Crystal, Space group, Case, Theory, Remark, Result, experiment
Cu2ZnSnO4, P-3m1, external pressure of 8 GPa, DFT-LDA, -, calculated band gap 0.00 eV, -
In2STe2, -, two-dimensional (2D) nanosheet, DFT (PBEsol), -, density of states within about 0.2 eV of the Fermi level 0.305 states/eV per atom, -
LiLaTi2O6, P4/mmm, -, DFT (PBE), -, density 4.753 g/cm³; mean distance to the nearest neighbour 2.089 Å; lattice constant a 3.873 Å; lattice constant c 7.863 Å; mean distance from the Li site to its 12 nearest neighbours 2.809 Å, -
InGa3Al2P6, P3m1, -, revPBE+D3(BJ), -, volume 20.7 Å³/atom, -
Sr2TlAsI2, P-6m2, -, DFT (PBE), doubtful, static dielectric constant 15.4, -
LaYAl2O6, R32, -, GW (G0W0@PBE), -, calculated smallest direct gap 6.942 eV, -
2H-AlN, -, +1.2% biaxial strain parallel to (0001), PET-MAD-S 1.6 (machine-learned potential), -, "energy relative to the unstrained cell 4.013 meV/atom; mean in-plane stress, positive in tension 5.033 GPa", -
InGaAlP3, Imm2, +1% biaxial strain parallel to (001), DFT (PBEsol), -, calculated smallest direct gap 1.369 eV, -
KNbO2S, P4mm, +4.5% biaxial strain parallel to (001), HSE06@PBE, -, calculated smallest direct gap 3.481 eV, -
monoclinic InVO4, C2/m, -, DFT (PBEsol), -, static dielectric constant 9.9, -
MnS2, Pnnm, -, MACE-MPA-0 (machine-learned potential), not the ground state, formation energy -0.54 eV/atom, "MnS2 (Pa-3): formation enthalpy -224 kJ/mol, or -0.774 eV/atom (298 K)"
IrCo2Ni, P-6m2, -, DFT (PBEsol), -, formation energy 0.08 eV/atom, -
ordered ZnSe0.5S0.5, P-4m2, +1% biaxial strain parallel to (001), CHGNet 0.3.0 (machine-learned potential), -, volume 22.0 Å³/atom, -
In6P2As3Sb, P3m1, -, r2SCAN meta-GGA, -, volume 23.1 Å³/atom, -
Hf2ZrMoN4, P3m1, -1% biaxial strain parallel to (0001), DFT (PBEsol), -, "density of states within about 0.2 eV of the Fermi level 0.402 states/eV per atom; energy relative to the unstrained cell 2.914 meV/atom; mean in-plane stress, positive in tension -4.412 GPa", -
KYTi2O6, P4/mmm, same cell size and shape as KYHf2O6, r2SCAN meta-GGA, -, hole mass (harmonic mean over directions) 1.527 m_e, -
ordered CdS0.625Se0.375, P3m1, -, HSE03, -, calculated band gap 1.47 eV, -
AlCu, Pmmn, +3.6% biaxial strain parallel to (010), DFT (PBE), -, lattice constant a 2.980 Å; lattice constant b 3.499 Å; lattice constant c 5.360 Å; density 5.381 g/cm³; mean distance to the nearest neighbour 2.583 Å; shortest distance from Al to its first shell of neighbours 2.583 Å, "unstrained AlCu (η, C2/m): density 5.31 g/cm³"
hcp Co, P63/mmc, -, WC, -, mean Fermi velocity 3.825 10⁵ m/s; largest spin moment on one atom 1.599 μB, "ordered moment 1.72 μB (for Co, 0 K, neutron diffraction)"
Mg8Gd3CuZn6, P-62m, -, PBE+U, -, formation energy -0.15 eV/atom, -
MnFeCo2Ni4, Pmm2, -, MACE-MPA-0 (machine-learned potential), -, bulk modulus 179 GPa, -
Sc3C2Cl, P-3m1, -, AM05, -, volume 14.7 Å³/atom, -
Sr2HfGeO6, Fm-3m, -, HSE06 hybrid DFT, -, calculated band gap 6.41 eV, -
Pb2ZrSnO6, I4mm, -, SevenNet-l3i5 (machine-learned potential), -, volume 14.7 Å³/atom, -
Sn3Ge8Si3, Cm, +1.5% uniaxial strain along [001], GFN1-xTB (tight binding), -, "energy relative to the unstrained cell 1.262 meV/atom; uniaxial stress, positive in tension 0.913 GPa", -
diamond-cubic Ge, Fd-3m, -, HSE06 hybrid DFT, -, calculated band gap 0.31 eV, -
Si2GeO6, C2, +1.2% biaxial strain parallel to (001), rigid-ion Morse (force field), -, volume 14.0 Å³/atom, -
ordered Cd0.5Hg0.5S, R3m, -, DFT (PBEsol), -, formation energy -0.43 eV/atom, -
L10-ordered MnGa, -, external pressure of 9 GPa, DFT (PBE), -, volume 12.7 Å³/atom, -
Li2TaNbO6, R3, -, HSE06@PBE, -, calculated band gap 6.00 eV, -
ordered Sn0.5Si0.125Ge0.375, P3m1, +3% biaxial strain parallel to (0001), DFT (PBE), -, "mean in-plane stress, positive in tension 2.936 GPa", -
MnCdTe2, R3m, FM, DFT (PBE), -, net magnetic moment 1.25 μB/atom, -